1. orthorhombic barium lanthanum gold sulfide (BaLaAuS3) (Cmcm), hole carriers: HSE06 + SOC largest ratio of power factor to scattering time at 300 K with a thermopower of at least 100 μV/K in magnitude 5.5 ×10¹⁰ W/(m K² s)
2. zinc blende aluminum antimonide, hole carriers: r²SCAN + SOC largest ratio of power factor to scattering time at 600 K with a thermopower of at least 100 μV/K in magnitude 18 ×10¹⁰ W/(m K² s), largest ratio of power factor to scattering time at 900 K with a thermopower of at least 100 μV/K in magnitude 40 ×10¹⁰ W/(m K² s)
3. K2P2S6 (Immm), holes: HSE06 + SOC peak thermoelectric power factor per relaxation time at 300 K 15 ×10¹⁰ W/(m K² s), peak thermoelectric power factor per relaxation time at 600 K 28 ×10¹⁰ W/(m K² s), peak thermoelectric power factor per relaxation time at 900 K 40 ×10¹⁰ W/(m K² s)
4. tetragonal tricadmium silicate (Cd3SiO5) (P4/nmm), hole carriers: r²SCAN + SOC peak thermoelectric power factor per relaxation time at 300 K 30 ×10¹⁰ W/(m K² s), peak thermoelectric power factor per relaxation time at 600 K 63 ×10¹⁰ W/(m K² s), peak thermoelectric power factor per relaxation time at 900 K 79 ×10¹⁰ W/(m K² s)